Calculated properties

* Co1 Si1 (P2<sub>1</sub>3), V_Si–He complex, He coordinated by 7 Co and 6 Si: r2SCAN meta-GGA net Bader charge of helium -0.11 e, volume of the He atom's Bader basin 4.6 Å^3